Au3AsS3 (P-43m)
functional: AMSET without the carriers' screening of phonons (r2SCAN's bands fitted to HSE06's, with spin-orbit coupling)
relative contribution of polar optical phonons to electron scattering in the pure crystal at 600 K: 94 %
AMSET peak σS² along the most favourable axis divided by σS² along the least favourable axis at equal n-type doping and 600 K: 1.0
AMSET power factor at 600 K and optimal electron doping along the most favourable axis: 7.7 μW/(cm K²)
n-type electrical conductivity from AMSET at a carrier density of 10¹⁹ cm⁻³ and T = 600 K: 53 S/cm
electron mobility at n = 10¹⁹ cm⁻³ and 600 K (AMSET): 33 cm²/Vs

Sn2Ge3Te5 (R3m), temperature: 600, bands: hse06, carriers: electrons, doping: 19
functional: AMSET without the carriers' screening of phonons (r2SCAN's bands fitted to HSE06's, with spin-orbit coupling)
relative contribution of polar optical phonons to electron scattering in the pure crystal at 600 K: 77 %
polar optical phonon scattering rate of electrons in the pure crystal at 600 K: 35.7 per ps
n-type electrical conductivity from AMSET at a carrier density of 10¹⁹ cm⁻³ and T = 600 K: 274 S/cm
AMSET thermopower at n = 10¹⁹ cm⁻³ and T = 600 K: -321 uV/K

antifluorite Mg2Ge, temperature: 600, bands: hse06, carriers: electrons, doping: 19
functional: AMSET without the carriers' screening of phonons (r2SCAN's bands fitted to HSE06's, with spin-orbit coupling)
relative contribution of polar optical phonons to electron scattering in the pure crystal at 600 K: 84 %
polar optical phonon scattering rate of electrons in the pure crystal at 600 K: 53.9 per ps
AMSET thermopower at n = 10¹⁹ cm⁻³ and T = 600 K: -302 uV/K

RhGeTe (Pbca)
functional: AMSET without the carriers' screening of phonons (r2SCAN's bands fitted to HSE06's, with spin-orbit coupling)
relative contribution of polar optical phonons to electron scattering in the pure crystal at 600 K: 96 %
AMSET peak σS² along the most favourable axis divided by σS² along the least favourable axis at equal n-type doping and 600 K: 4.5
AMSET power factor at 600 K and optimal electron doping along the most favourable axis: 31.5 μW/(cm K²)
n-type electrical conductivity from AMSET at a carrier density of 10¹⁹ cm⁻³ and T = 600 K: 123 S/cm
electron mobility at n = 10¹⁹ cm⁻³ and 600 K (AMSET): 77 cm²/Vs

ordered Sn0.5Ge0.5S (Cmcm)
functional: AMSET without the carriers' screening of phonons (r2SCAN's bands fitted to HSE06's, with spin-orbit coupling)
relative contribution of polar optical phonons to electron scattering in the pure crystal at 600 K: 94 %
AMSET peak σS² along the most favourable axis divided by σS² along the least favourable axis at equal n-type doping and 600 K: 5.5
AMSET power factor at 600 K and optimal electron doping along the most favourable axis: 17.1 μW/(cm K²)
n-type electrical conductivity from AMSET at a carrier density of 10¹⁹ cm⁻³ and T = 600 K: 35 S/cm
electron mobility at n = 10¹⁹ cm⁻³ and 600 K (AMSET): 22 cm²/Vs

Na4InGa3Bi2Sb14 (Pm), temperature: 600, bands: hse06, carriers: electrons, doping: 19
functional: AMSET without the carriers' screening of phonons (r2SCAN's bands fitted to HSE06's, with spin-orbit coupling)
relative contribution of polar optical phonons to electron scattering in the pure crystal at 600 K: 83 %
polar optical phonon scattering rate of electrons in the pure crystal at 600 K: 55.5 per ps
n-type electrical conductivity from AMSET at a carrier density of 10¹⁹ cm⁻³ and T = 600 K: 92 S/cm
AMSET thermopower at n = 10¹⁹ cm⁻³ and T = 600 K: -360 uV/K

In2GaAlSiTe4 (P-3m1)
functional: AMSET without the carriers' screening of phonons (r2SCAN's bands fitted to HSE06's, with spin-orbit coupling)
relative contribution of polar optical phonons to electron scattering in the pure crystal at 600 K: 84 %
AMSET peak σS² along the most favourable axis divided by σS² along the least favourable axis at equal n-type doping and 600 K: 91.9
AMSET power factor at 600 K and optimal electron doping along the most favourable axis: 33.2 μW/(cm K²)
n-type electrical conductivity from AMSET at a carrier density of 10¹⁹ cm⁻³ and T = 600 K: 92 S/cm
electron mobility at n = 10¹⁹ cm⁻³ and 600 K (AMSET): 57 cm²/Vs

Na2AuP (C2/c)
functional: AMSET without the carriers' screening of phonons (r2SCAN's bands fitted to HSE06's, with spin-orbit coupling)
relative contribution of polar optical phonons to electron scattering in the pure crystal at 600 K: 97 %
AMSET peak σS² along the most favourable axis divided by σS² along the least favourable axis at equal n-type doping and 600 K: 2.6
AMSET power factor at 600 K and optimal electron doping along the most favourable axis: 6.1 μW/(cm K²)
n-type electrical conductivity from AMSET at a carrier density of 10¹⁹ cm⁻³ and T = 600 K: 34 S/cm
electron mobility at n = 10¹⁹ cm⁻³ and 600 K (AMSET): 21 cm²/Vs

ordered Sn0.2Ge0.8Te (R3m), temperature: 600, bands: hse06, carriers: electrons, doping: 19
functional: AMSET without the carriers' screening of phonons (r2SCAN's bands fitted to HSE06's, with spin-orbit coupling)
relative contribution of polar optical phonons to electron scattering in the pure crystal at 600 K: 74 %
polar optical phonon scattering rate of electrons in the pure crystal at 600 K: 30.9 per ps
n-type electrical conductivity from AMSET at a carrier density of 10¹⁹ cm⁻³ and T = 600 K: 324 S/cm
AMSET thermopower at n = 10¹⁹ cm⁻³ and T = 600 K: -300 uV/K

Tl4Si2Te5Se (P-1)
functional: AMSET without the carriers' screening of phonons (r2SCAN's bands fitted to HSE06's, with spin-orbit coupling)
relative contribution of polar optical phonons to electron scattering in the pure crystal at 600 K: 96 %
AMSET peak σS² along the most favourable axis divided by σS² along the least favourable axis at equal n-type doping and 600 K: 2.4
AMSET power factor at 600 K and optimal electron doping along the most favourable axis: 10.7 μW/(cm K²)
n-type electrical conductivity from AMSET at a carrier density of 10¹⁹ cm⁻³ and T = 600 K: 13 S/cm
electron mobility at n = 10¹⁹ cm⁻³ and 600 K (AMSET): 8 cm²/Vs

Rb2Na2Sn2Sb2BrCl (P-3m1)
functional: AMSET without the carriers' screening of phonons (r2SCAN's bands fitted to HSE06's, with spin-orbit coupling)
relative contribution of polar optical phonons to electron scattering in the pure crystal at 600 K: 86 %
AMSET peak σS² along the most favourable axis divided by σS² along the least favourable axis at equal n-type doping and 600 K: 58.2
AMSET power factor at 600 K and optimal electron doping along the most favourable axis: 31.8 μW/(cm K²)
n-type electrical conductivity from AMSET at a carrier density of 10¹⁹ cm⁻³ and T = 600 K: 45 S/cm
electron mobility at n = 10¹⁹ cm⁻³ and 600 K (AMSET): 28 cm²/Vs

Ag2Al2Te3S (C2)
functional: AMSET without the carriers' screening of phonons (r2SCAN's bands fitted to HSE06's, with spin-orbit coupling)
relative contribution of polar optical phonons to electron scattering in the pure crystal at 600 K: 94 %
AMSET peak σS² along the most favourable axis divided by σS² along the least favourable axis at equal n-type doping and 600 K: 1.1
AMSET power factor at 600 K and optimal electron doping along the most favourable axis: 5.9 μW/(cm K²)
n-type electrical conductivity from AMSET at a carrier density of 10¹⁹ cm⁻³ and T = 600 K: 151 S/cm
electron mobility at n = 10¹⁹ cm⁻³ and 600 K (AMSET): 94 cm²/Vs